Calculated properties

We ran r2SCAN0 on cubic NbYPb2O6 (Fm-3m, no. 225) (lattice fixed to that of Ba2YNbO6) and found that its calculated band gap is 4.47 eV.